Computed values

## B atom replacing Si at the coincident-lattice interface between tetragonal WSi2(110) and the Si-terminated (111) face of 3C-SiC, 1 solute per 0.71 nm², 4:9 surface unit cell match, twist angle 0.2°, SiC strain -1.7% and -2.5%
r2SCAN meta-GGA results
remark: not checked against measurements; an idealized interface, with no sites tried inside the SiC
free-surface segregation energy from a substitutional site in bulk WSi2 (negative if bound) (solute on the WSi2 fracture surface): 0.01 eV